BN [F-43m], +3% biaxial strain in the (110) plane, other dimensions held
functional: GW (G0W0@PBE)
theoretical band gap: 5.8 eV
lab value: unstrained BN (zincblende, F-43m): band gap = 6.36 eV (298 K)